Calculated properties

## Nb₃SeI₄Br₃ in P3m1
r2SCAN+rVV10 results
nearest-neighbour Nb–Se distance: 2.53 Å
nearest-neighbour Nb–Br distance: 2.57 Å
nearest-neighbour Nb–I distance: 2.90 Å